Simulation summary

TiN (100), bare, reaction C8H17S* + H2 → OctSH + H* at a full inhibitor layer of 1-octanethiol (bound by OctSH → C8H17S* + ½ H2; 5.6 per nm²), A = 1.78 nm² per cell; RPBE//r2SCAN+rVV10 (remark: r2SCAN+rVV10 missed its lab check on layers' densities and losses; a higher saddle may lie on the way); transition-state energy (relative to the separated reactants): 1.22 eV; largest barrier from a minimum on the path itself: 0.54 eV
clean (0001) surface of ruthenium, reaction C4H11OSi* + H2 → SiMe3(OMe) + H* at a full inhibitor layer of methoxytrimethylsilane (bound by SiMe3(OMe) → SiC4H11O* + ½ H2; 2.5 per nm²), A = 1.57 nm² per cell; r2SCAN+rVV10 (remark: this method missed its lab check on layers' densities and losses; a barrierless path may exist; a higher saddle may lie on the way; some of the layer's molecules broke further as it was packed); transition-state energy (relative to the separated reactants): 0.15 eV; largest barrier from a minimum on the path itself: 1.19 eV
amorphous HfO2 with 6.7 OH per nm², reaction GaCl3 → GaCl2* + Cl* at a full inhibitor layer of (dimethylamino)trimethylsilane (bound by SiMe3(NMe2) + H* → SiC3H9* + C2H7N; 2.5 per nm²), less one molecule per cell,, 1.19 nm² cell; HSE06-D3(BJ)//r2SCAN+rVV10 (remark: not checked against measurements; from a constrained structure, not a true saddle; one patch of a glass that a learned potential made); transition-state energy (relative to the separated reactants): -2.03 eV; shift of the transition-state energy by the inhibitor (inhibited less uninhibited surface, each at its best site): -0.21 eV
clean (110) surface of tungsten, reaction Mo(NMe2)4 → C8H23MoN4* + H* (by C-H scission; Mo(NMe2)4 = tetrakis(dimethylamido)molybdenum) at a full inhibitor layer of aniline (bound by aniline → C6H6N* + ½ H2; 2.7 per nm²), A = 1.48 nm² per cell; rev-vdW-DF2//r2SCAN+rVV10 (remark: not checked against measurements; the inhibitors move aside, over an unknown barrier); transition-state energy (relative to the separated reactants): 0.35 eV; activation barrier (from the adsorbed state): 1.06 eV; shift of the transition-state energy by the inhibitor (inhibited less uninhibited surface, each at its best site): 4.17 eV; reaction energy (from the separated reactants to the adsorbed products): -0.13 eV
amorphous SiO2 film surface with an areal OH density of 4.1/nm², reaction O-H* + RuCpEt(CO)2 → O-RuEt(CO)2* + CpH (RuCpEt(CO)2 = dicarbonyl(cyclopentadienyl)(ethyl)ruthenium) at a full inhibitor layer of acetic acid (bound by AcOH + OH* → C2H3O2* + H2O; 3.4 per nm²), A = 1.45 nm² per cell; optB88-vdW//r2SCAN+rVV10 (remark: not checked against measurements; one patch of a glass that a learned potential made; the slab has a lower form); transition-state energy (relative to the separated reactants): 1.52 eV; activation barrier (from the adsorbed state): 2.47 eV; shift of the transition-state energy by the inhibitor (inhibited less uninhibited surface, each at its best site): 1.39 eV; reaction energy (from the separated reactants to the adsorbed products): 0.44 eV; reaction energy (from the separated reactants to the separated products): 0.68 eV
clean (111) surface of copper, reaction [C4H9S]* + Hf(MeCp)2Me2 → Me* + [C4H9S]Hf(MeCp)2Me (Hf(MeCp)2Me2 = dimethylbis(methylcyclopentadienyl)hafnium) at a full inhibitor layer of butanethiol (bound by BuSH → C4H9S* + ½ H2; 6.1 per nm²), A = 1.48 nm² per cell; optB88-vdW//r2SCAN+rVV10 (remark: not checked against measurements; a structure isn't fully relaxed; a surface atom is drawn up, over an unknown barrier; an inhibitor lifts off the surface, over an unknown barrier; from a constrained structure, not a true saddle; its electronic state is in doubt); transition-state energy (relative to the separated reactants): 2.71 eV; activation barrier (from the adsorbed state): 3.39 eV